DFT results

CaNbO3 in Pnma by r²SCAN → interband ε2 at 0.5 eV 5.6, interband ε2 at 0.75 eV 2.2, interband ε2 at 1 eV 1.5, interband ε2 at 1.25 eV 1.2, interband ε2 at 1.5 eV 1.0, interband ε2 at 2 eV 0.38
CaGa2Si2 in No. 164 by r²SCAN → interband ε2 at 3 eV 28, interband ε2 at 5 eV 9.0